{"formula": "free-standing (001) slab of monoclinic (P21/c) ZrO2 with 6 cation layers", "case": "1 O replaced by 2 F apiece on each surface per 27 Å² cell", "xc": "HSE06 on r2SCAN+rVV10 geometries", "remark": "not checked against measurements; the k-mesh can miss a band edge", "electron affinity (from the bulk band edge, mean of both faces) [eV]": 3.23}
{"formula": "freestanding HfO2 membrane with (001) faces and 6 cation layers, derived from the polar oIII polymorph (Pca2_1)", "case": "c as the polar axis, negative surface decorated with H⁺ and positive surface with OH⁻, 2 of each per 1×2 cell of area 52 Å²", "xc": "r2SCAN+rVV10", "remark": "not checked against measurements; sensitive to the arrangement of H; the k-mesh can miss a band edge", "electron affinity (from the bulk band edge, polarization's positive face) [eV]": 1.87, "electron affinity (from the bulk band edge, polarization's negative face) [eV]": 0.79}
{"formula": "a free-standing (110) film of 6 cation layers cut from tetragonal (P42/nmc) Hf0.5Zr0.5O2", "case": "indexed on a 3.6 × 3.6 × 5.2 Å cell, Hf and Zr in alternate planes, with 2 × (O replaced by 2 F) on each face per 26 Å² cell", "xc": "one-shot HSE06 on r2SCAN+rVV10 orbitals and geometries", "remark": "not checked against measurements; it may have no barrier to the lower form; only metastable; the k-mesh can miss a band edge", "electron affinity (from the bulk band edge, mean of both faces) [eV]": 3.00}